We ran r2SCAN ΔSCF on a pair made of F incorporated on the O sublattice and Si incorporated on the Ge sublattice in rutile germanium(IV) oxide (P4_2/mnm) (charge +1, atom: Si with 5 O at 1.70 to 1.77 Å and 1 F at 2.10 Å, part of the defect) (remark: such values missed their lab check; the frozen core may make Si's shifts 10 to 20% too large) and found that its ΔEB(Si 2p) relative to Si_Ge (q = 0) is 0.48 eV, its initial-state component of the Si 2p XPS chemical shift, referenced to silicon substituting for germanium in the 0 charge state is 0.40 eV and its final-state screening term in ΔEB(Si 2p) relative to Si_Ge(q = 0) is 0.08 eV.
We ran HSE on a pair made of Sr incorporated on the Hf sublattice and a Li interstitial defect in monoclinic hafnium(IV) oxide (net spin 0 μB at charge +1 and 1 μB at charge 0) (remark: one charge is never the lowest (negative U); one vibration describes it poorly; from an extrapolated curve; such values missed their lab check) and found that its SHR in charge state +1, from the geometry of charge state 0 is 41.
When the band of the bend of OH bonded to Si (mixed with the Si-O stretch of OH bonded to Si; motion of the slab's own bonds; the lower in wavenumber of 2 such; one mode per cell) at the reacting site before the step O-SiMe3* + HfCl4 → O-HfCl3* + SiMe3Cl (earlier: SiMe3(NMe2) binds at O-H and loses NMe2 as HNMe2) on SiO2(101) (α-cristobalite, 4.9 single silanols/nm²) (1.6 nm² cell) is calculated with rev-vdW-DF2 (remark: not checked against measurements), the out-of-plane IR intensity per cell is 0.5 km/mol.
We ran HSE on As on N's site next to As on N's site in wurtzite GaN (P63mc) (net spin 0 μB at charge +2 and 1 μB at charge +1) (remark: such values missed their lab check) and found that its Franck–Condon relaxation energy in charge state +2 after a vertical transition from charge state +1 is 0.83 eV, its SHR in charge state +2, from the geometry of charge state +1 is 30, its effective vibrational quantum ħΩ at charge +2 along the generalized coordinate Q between charge states +2 and +1 is 24 meV, its Franck–Condon relaxation energy in charge state +1 after a vertical transition from charge state +2 is 0.98 eV, its SHR in charge state +1, from the geometry of charge state +2 is 42 and its effective vibrational quantum ħΩ at charge +1 along the generalized coordinate Q between charge states +2 and +1 is 21 meV.
We ran optB86b-vdW on a bilayer of MoSiGeN4 (N-Ge-N-Mo-N-Si-N from the bottom) on MoSiGeN4 (N-Si-N-Mo-N-Ge-N from the bottom) in AbBcBbA CbBaBbC stacking (sites lettered from the bottom, anions in capitals) (remark: not checked against measurements) and found that its VBM energy with the top-side vacuum level set to zero is -5.271 eV and its conduction-band minimum (CBM) measured from the upper-surface vacuum level is -4.014 eV.
We ran HSE on a pair made of Mg incorporated on the Ga sublattice and Sn incorporated on the Ga sublattice in β-gallium sesquioxide (C2/m) (charge +1, spin 1/2, on the Ga site with 6 O at a mean 2.00 Å and the Ga site with 6 O at a mean 2.00 Å, about C1 symmetry, nucleus: Mg with 6 O at 1.98 to 2.12 Å, part of the defect, 2.12 Å from the atom with the most spin) and found that its e²qQ/h for ²⁵Mg is 7.79 MHz, its ηQ is 0.69, its integrated spin magnetization in the atom's Voronoi volume is -0.004 electrons, its s-projected spin magnetization within the atom's PAW sphere is -0.001 electrons and its Np↑ − Np↓ in the atom's PAW sphere is -0.001 electrons.
We ran r²SCAN on an O atom (bonded to 3 In; 3.42 Å from the defect) at interstitial H (charge -1; as H on metal; nearest metals Ga at 1.6 Å, Zn at 1.8 Å, In at 2.5 Å, Zn at 2.7 Å and Ga at 3.1 Å) in non-crystalline In–Ga–Zn oxide with [In]:[Ga]:[Zn] = 4:1:1 (remark: such values missed their lab check; a learned potential made the glass; usually not the lowest form at this charge; includes a lasting rearrangement of the glass) and found that its NQCC C_Q for ¹⁷O is 5.42 MHz and its asymmetry parameter η of the electric field gradient tensor is 0.38.
We ran r²SCAN on an O atom (bonded to 2 In and 1 Ga; 3.00 Å from the defect) at an O vacancy (charge +2; the missing O was bonded to 1 In and 2 Ga; nearest metals Ga at 2.4 Å, In at 2.5 Å, Ga at 2.5 Å, Zn at 2.9 Å and Zn at 3.3 Å) in amorphous In-Ga-Zn oxide (In:Ga:Zn = 1:3:2) (remark: such values missed their lab check; a learned potential made the glass) and found that its NQCC C_Q for ¹⁷O is 6.04 MHz and its asymmetry parameter η of the electric field gradient tensor is 0.51.
We ran ωB97M-V/C-PCM//B3LYP-D4 on Si–N bond cleavage by H3PO4 together with H3O⁺ in the silicon nitride cluster model Si(NHSiH3)2(NH2)-NHSiH3 in aqueous solution (3 further explicit waters, etchant at 1 mol/L, its parts already together, associative path) (remark: this method missed its lab check) and found that its free energy of the product complex with respect to the isolated reactants at 25 °C is -70.8 kJ/mol.
When a Ga dangling bond (backed by three N) with added S near the interface of Si3N4 on the polar faces of GaN (0.6 Å into the GaN from interface 1, the Ga face, (0001), of GaN against Si3N4) is calculated with HSE (remark: one site in one model; the site was built around H, so may be tight; a lower structure may be missing; the passivant also bonds to other atoms; not checked against measurements), the S binding energy at fixed charge state q = 0 (free-atom reference, positive = bound) is 2.75 eV and the E_bind(S) (relative to the isolated atom, εF at the VBM of GaN, positive if exothermic) is 3.16 eV.
When Tc incorporated on the Ga sublattice in indium gallium zinc oxide (P2/m) (Ga and Zn ordered in rows, charge 0, spin 2, about Cs symmetry, nucleus: O with 2 Zn at 1.94 to 1.95 Å, 1 Ga at 2.02 Å and 1 Tc at 2.20 Å, 2.2 Å from the atom with the most spin) is calculated with DD-PBE0 on HSE06 geometries, the ¹⁷O hyperfine coupling (Axx + Ayy + Azz)/3 is -22.0 MHz, the electron–nuclear dipolar coupling constant T for ¹⁷O (A∥ = A_iso + 2T) is -2.56 MHz, the ¹⁷O quadrupolar coupling constant CQ is 0.50 MHz and the integrated spin magnetization in the atom's Voronoi volume is 0.154 electrons.
When an O atom (in Cl2MoO; bonded to Mo, and to Rh of the surface) of reacted MoOCl4 (split into Cl2MoO (on Rh) and 2 × Cl (on Rh)) on bare Rh(111) (coverage 1.01 per nm²) is calculated with RPBE ΔSCF on r2SCAN+rVV10 geometries (remark: not checked against measurements; other products may be lower), the ΔBE(O 1s) vs. O bonded to Mo in MoOCl4(g) (adsorbate-free surface work function Φ added) is -3.67 eV.